DFT results

crystal	case	functional	remark	result
reaction Ru(C2H5)Cp(CO)2* → Ru(C2H4)Cp(CO)2* + H* on Ru(0001) precovered with 10.1 H per nm²	1.59 nm² cell	rev-vdW-DF2	the search may have missed a lower arrangement of the layer	TS C···H distance (bond cleavage) 1.57 Å; rigid-slab imaginary frequency at the first-order saddle point, given as a positive number 961 cm⁻¹; transition-state net Bader charge of the adsorbate -0.86 e; ZPE(TS) − ZPE(reactant state) -0.17 eV
decomposition of surface-bound CH2CHC to surface-bound CH2CC and hydrogen adatom on Ir(211)	-	rev-vdW-DF2	-	TS C···H distance (bond cleavage) 1.50 Å; rigid-slab imaginary frequency at the first-order saddle point, given as a positive number 853 cm⁻¹; transition-state net Bader charge of the adsorbate -0.47 e; ZPE(TS) − ZPE(reactant state) -0.13 eV
dissociation of adsorbed (CH3)3CNH2 into adsorbed CH3C(CH2)(CH3)NH2 and H on NH-precovered Rh(111) (7.9 NH per nm²)	1.01 nm² cell	rev-vdW-DF2	the layer rearranges into a higher form than its reference, and a lower one may exist	TS C···H distance (bond cleavage) 1.53 Å; rigid-slab imaginary frequency at the first-order saddle point, given as a positive number 903 cm⁻¹; transition-state net Bader charge of the adsorbate -0.01 e; ZPE(TS) − ZPE(reactant state) -0.16 eV
CH3C(CH)O* + O* -> CH3C(C)O* + OH* on Mo (110)	-	rev-vdW-DF2	-	TS C···H distance (bond cleavage) 1.54 Å; r(H···O) of the newly forming bond in the transition structure 1.19 Å; rigid-slab imaginary frequency at the first-order saddle point, given as a positive number 1370 cm⁻¹; transition-state net Bader charge of the adsorbate -2.19 e; ZPE(TS) − ZPE(reactant state) -0.11 eV
the reaction cyclo[CH2CH2CH2CH2CH]* → cyclo[CH2CH2CH2CHCH]* + H* on Al-terminated Al3Ta(110)	-	rev-vdW-DF2	-	TS C···H distance (bond cleavage) 1.95 Å; rigid-slab imaginary frequency at the first-order saddle point, given as a positive number 317 cm⁻¹; transition-state net Bader charge of the adsorbate -0.82 e; ZPE(TS) − ZPE(reactant state) -0.15 eV
the reaction CH3N(C)CHCN(CH)CH3* + O* → CH3N(C)CHCN(C)CH3* + OH* on Co(0001)	-	rev-vdW-DF2	-	TS C···H distance (bond cleavage) 1.42 Å; r(H···O) of the newly forming bond in the transition structure 1.27 Å; rigid-slab imaginary frequency at the first-order saddle point, given as a positive number 1552 cm⁻¹; transition-state net Bader charge of the adsorbate -1.67 e; ZPE(TS) − ZPE(reactant state) -0.13 eV
reaction Ni(dmap)* → Ni(CH3N(CH3)CH2C(CH3)O)* + H* on Ni/Si-terminated NiSi(010) (axes b < a < c)	dmap: 1-dimethylamino-2-propoxide	rev-vdW-DF2	the barrier may be too low, as DFT didn't follow the whole path	TS C···H distance (bond cleavage) 1.69 Å; rigid-slab imaginary frequency at the first-order saddle point, given as a positive number 529 cm⁻¹; transition-state net Bader charge of the adsorbate -0.83 e; ZPE(TS) − ZPE(reactant state) -0.21 eV